Simulation summary

With DFT-HSE06, we obtain for As substituting for Te (next to 2 Hg and 2 Zn) in Hg2Zn2SeTe3 (space group P-4m2) (1 in 12) (remark: doubtful: it includes the strain energy of another functional's geometry) a substitution energy of 1.28 eV.
Calculations on Ag7Au2 (space group C2/m) with DFT-HSE06 yield a mean atomic volume of 17.6 A^3/atom.